According to HSE06@PBE, a 2D sheet of ZrHf₂S₄Se₂ (+3.2% uniaxial strain along a shortest lattice vector) has a computed minimum direct band gap of 2.238 eV.
According to PBE0, monoclinic AlScGaInO₆ [Cm] (+2.4% biaxial strain in the (001) plane, other dimensions held) has a computed minimum direct band gap of 4.995 eV.
According to GW (G0W0@PBE), rhombohedral SnPbI₆ [R3] has a computed minimum direct band gap of 1.757 eV.
According to GW (G0W0@PBE), cubic BaTiO3 [Pm-3m] (-2% uniaxial strain along [001]) has a computed minimum direct band gap of 3.162 eV. Measurements on unstrained BaTiO3 (Pm-3m) find a band gap of 3.41 eV (thermal gap from high-temperature equilibrium conductivity (above 600 C), conductivity minimum vs PO2).
At the HSE06@PBE level, rhombohedral YRbF₄ [R3̄m] shows a computed minimum direct band gap of 9.395 eV.
At the GW (G0W0@PBE) level, KHV2O6 [R3] shows a computed minimum direct band gap of 3.952 eV.
According to r²SCAN, tetragonal TiCaO₂S [P4/mmm] has a computed minimum direct band gap of 1.621 eV.
At the HSE06@PBE level, orthorhombic Si₂GeO₆ [C222] shows a computed minimum direct band gap of 6.768 eV.
According to GFN1-xTB (tight binding), MoSSe [P-3m1] (-4.5% biaxial strain in the (0001) plane, other dimensions held) (remark: doubtful: it relaxed to a cell whose proportions differ from the given one's by over 8%) has a computed minimum direct band gap of 1.726 eV.
According to r²SCAN, tetragonal ordered Na₀.₄Li₀.₆F [I4/mmm] (+1.5% biaxial strain in the (001) plane) has a computed minimum direct band gap of 7.727 eV.
According to PBEsol, rhombohedral ordered Ga₀.₆Al₀.₄Sb [R3m] has a computed minimum direct band gap of 0.252 eV. As measured, Ga0.6Al0.4Sb (alloy, F-43m) has a band gap of 1.16 eV (300 K, cast ingot, p-type 8.6e17 to 2.8e18 cm-3, optical).
According to AM05, orthorhombic Hf₂ScKO₆ [Amm2] has a computed minimum direct band gap of 3.612 eV.
According to WC, tetragonal ScCsTl₂F₆ [I4/m] (at 4 GPa) has a computed minimum direct band gap of 3.877 eV.
At the PBE0@PBE level, trigonal Ga₆P₅As [P3m1] (+6.75% shear strain between [0001] and [1-100]) shows a computed minimum direct band gap of 2.413 eV.
According to HSE06@PBE, trigonal Bi₂Mg₂Ba [P3̄m1] has a computed minimum direct band gap of 1.003 eV.
At the r²SCAN level, orthorhombic ordered CsCdCl₁.₅Br₁.₅ [Pmm2] shows a computed minimum direct band gap of 1.738 eV.
At the HSE03 level, trigonal titania [P3₂21] (on the lattice of SnO2) shows a computed minimum direct band gap of 4.876 eV. Measurements on unstrained TiO2 (anatase, I41/amd) find a smallest direct gap of 3.5 eV.
At the AM05 level, rhombohedral HfAl₂BaO₆ [R32] shows a computed minimum direct band gap of 3.092 eV.
According to PBE, 4H-zinc sulphide (-1.5% biaxial strain in the (0001) plane) has a computed minimum direct band gap of 2.072 eV. Experiment gives unstrained ZnS (4H, P63mc) a band gap of 3.85 eV.
At the PBEsol level, rhombohedral CdPb₆Se₇ [R3̄m] (on the lattice of Pb6ZnSe7) (remark: doubtful: the gap is so narrow that the bands may be crossed or inverted) shows a computed minimum direct band gap of 0.178 eV.
At the r²SCAN level, monoclinic AlGa₂Sc₃N₆ [Cm] (at 8 GPa) shows a computed minimum direct band gap of 2.563 eV.
At the HSE06@PBE level, trigonal ordered AlP₀.₂₅As₀.₃₇₅Sb₀.₃₇₅ [P3m1] (+2.4% uniaxial strain along [0001], other dimensions held) shows a computed minimum direct band gap of 0.891 eV.
At the HSE06 level, monoclinic TiHfPbCaO₆ [Pm] (remark: doubtful: the cell's symmetry or starting geometry may have kept it from a lower structure) shows a computed minimum direct band gap of 4.361 eV.
According to PBE, tetragonal SnTiSr₂O₆ [P4/mmm] (at 16 GPa) has a computed minimum direct band gap of 3.495 eV.